{"compound": "CaPbP2O8", "space_group": "C2/c", "method": "r2SCAN-L", "calculated band gap [eV]": 1.59}
{"compound": "MoCu3RuNi3", "space_group": "Cm", "method": "vdW-DF", "remark": "doubtful: it includes the strain energy of another functional's geometry", "energy of formation [eV per atom]": 0.17}
{"compound": "CuRu4Ni3", "space_group": "P2/m", "method": "HSE06 hybrid DFT", "volume [Å³ per atom]": 12.2}
{"compound": "V₂MoO₈", "space_group": "#35", "method": "GLLB-SC", "hole mass (harmonic mean over directions) [m_e]": 2.154}
{"compound": "TaGe", "space_group": "#225", "method": "HSE06 hybrid DFT", "elastic constant C44 [GPa]": 38.24, "Poisson's ratio (Hill average)": 0.306, "longitudinal speed of sound in a polycrystal [km/s]": 4.761, "transverse speed of sound in a polycrystal [km/s]": 2.518, "elastic Debye temperature [K]": 321.3}
{"compound": "Sc2InO", "space_group": "R-3m", "system": "at 4.5 GPa", "method": "DFT (PBEsol)", "density of states within about 0.2 eV of the Fermi level [states/eV per atom]": 0.284, "mean Fermi velocity [10⁵ m/s]": 5.111}
{"compound": "Cs₂RuF₆", "space_group": "#164", "method": "DFT (PBEsol)", "shear modulus (Hill average) [GPa]": 9.32, "Young's modulus (Hill average) [GPa]": 24.48, "elastic constant C11 [GPa]": 42.06, "elastic constant C12 [GPa]": 20.08, "elastic constant C13 [GPa]": 13.44, "elastic constant C33 [GPa]": 26.78}
{"compound": "ordered Rb₀.₅Cs₀.₅O₃", "space_group": "#65", "method": "MACE-MPA-0 (machine-learned potential)", "remark": "doubtful: it relaxed to a cell whose proportions differ from the given one's by over 8%", "energy of formation [eV per atom]": -0.87}
{"compound": "Mn₂Fe₃Pd₂", "space_group": "#107", "system": "at the lattice parameters of Mn₂Fe₃Ni₂", "method": "DFT (PBEsol)", "net moment [μB per atom]": 0.38}
{"compound": "Ta2Ni3", "space_group": "P4/nmm", "method": "DFT (PBEsol)", "remark": "without LO-TO splitting", "top optical phonon [cm⁻¹]": 250}
{"compound": "Nb₅Pb", "space_group": "#65", "method": "r2SCAN+SOC", "density of states within about 0.2 eV of the Fermi level [states/eV per atom]": 0.782}
{"compound": "C2H6Cl2SSe", "space_group": "P21", "method": "PBEsol+D3(BJ)", "calculated smallest direct gap [eV]": 2.743}
{"compound": "K2SeF2Cl4", "space_group": "I4/mmm", "method": "HSE06 hybrid DFT", "energy of formation [eV per atom]": -1.47}
{"compound": "BaYCuTe₂Se", "space_group": "#36", "method": "r2SCAN meta-GGA", "hole mass (harmonic mean over directions) [m_e]": 0.407}
{"compound": "YSn₂", "space_group": "#63", "method": "r2SCAN meta-GGA", "volume [Å³ per atom]": 26.4}
{"compound": "spinel CdAl₂O₄", "system": "under 4 GPa", "method": "r2SCAN meta-GGA", "Poisson's ratio (Hill average)": 0.349, "longitudinal speed of sound in a polycrystal [km/s]": 7.656, "transverse speed of sound in a polycrystal [km/s]": 3.691, "elastic Debye temperature [K]": 567.2}
{"compound": "ZnZrPd₂", "space_group": "#194", "system": "at the lattice parameters of MgZrPd₂", "method": "DFT (PBEsol)", "elastic constant C33 [GPa]": 224.7, "elastic constant C44 [GPa]": 28.21, "Poisson's ratio (Hill average)": 0.353, "longitudinal speed of sound in a polycrystal [km/s]": 4.451, "transverse speed of sound in a polycrystal [km/s]": 2.123, "elastic Debye temperature [K]": 273.7}
{"compound": "Cr₂AuSe₄", "space_group": "#227", "method": "r2SCAN+SOC", "density of states within about 0.4 eV of the Fermi level [states/eV per atom]": 0.345, "largest spin moment on one atom [μB]": 3.115, "largest orbital moment on one atom, in size [μB]": 0.036}
{"compound": "ordered Mg₀.₅Cd₀.₅S₀.₅Se₀.₅", "space_group": "#160", "method": "HSE06 hybrid DFT", "calculated smallest direct gap [eV]": 2.189}
{"compound": "CoPtNi₂Si₄", "space_group": "#6", "method": "GFN1-xTB (tight binding)", "remark": "doubtful: it relaxed to a cell whose proportions differ from the given one's by over 8%", "lowest optical phonon at the zone centre (negative if imaginary) [cm⁻¹]": 82.31}
{"compound": "CoPt₂Ni₃Si₆", "space_group": "#99", "method": "TPSS", "density of states within about 0.4 eV of the Fermi level [states/eV per atom]": 0.284}
{"compound": "Mn4Si7", "space_group": "P-4c2", "system": "+1.6% uniaxial strain along [001], other dimensions held", "method": "r2SCAN meta-GGA", "remark": "doubtful", "hole mass (harmonic mean over directions) [m_e]": 2.044}
{"compound": "Fe₄PtPdNi₂", "space_group": "#65", "system": "under 2.5 GPa", "method": "HSE06 hybrid DFT", "density of states within about 0.2 eV of the Fermi level [states/eV per atom]": 0.425, "spin polarisation near the Fermi level [%]": -55.72, "largest spin moment on one atom [μB]": 3.296}
{"compound": "YCu₂Si₂", "space_group": "#139", "system": "under 16 GPa", "method": "v2-sregTM", "density of states within about 0.2 eV of the Fermi level [states/eV per atom]": 0.217}
{"compound": "VCrCo6", "space_group": "P-6m2", "method": "PET-OMat-S (machine-learned potential)", "bulk modulus [GPa]": 186}
{"compound": "YSiO", "space_group": "#166", "method": "evGW0@PBEsol", "calculated smallest direct gap [eV]": 1.492, "median energy of the optical transitions [eV]": 4.453}
{"compound": "NbWMoTe₆", "space_group": "#156", "method": "r2SCAN+rVV10", "density of states within about 0.2 eV of the Fermi level [states/eV per atom]": 0.357, "shear modulus (Hill average) [GPa]": 25.85, "Young's modulus (Hill average) [GPa]": 63.40, "elastic constant C11 [GPa]": 122.3, "elastic constant C12 [GPa]": 34.96, "elastic constant C13 [GPa]": 15.84}
{"compound": "U2TlSe6", "space_group": "Immm", "method": "HSE06 hybrid DFT", "density of states within about 0.2 eV of the Fermi level [states/eV per atom]": 0.078, "spin polarisation near the Fermi level [%]": 7.48, "largest spin moment on one atom [μB]": 1.941}
{"compound": "ZnSe", "system": "shear strain of +1.2% between the [110] and [001] directions", "experiment": "ZnSe (F-43m): band gap = 2.7 eV (p-type)", "method": "DD-r2SCANH", "calculated smallest direct gap [eV]": 2.563}
{"compound": "V₇Mo₂", "space_group": "#12", "system": "under 4 GPa", "method": "optB88-vdW", "density of states within about 0.2 eV of the Fermi level [states/eV per atom]": 1.364}
{"compound": "CaIrAl₄Si₂", "space_group": "#123", "system": "shear strain of +1.2% between the [100] and [001] directions", "method": "HSE12", "density of states within about 0.2 eV of the Fermi level [states/eV per atom]": 0.127}
{"compound": "MoNiAg2Al6", "space_group": "Amm2", "method": "DFT (PBEsol)", "energy of formation [eV per atom]": -0.14}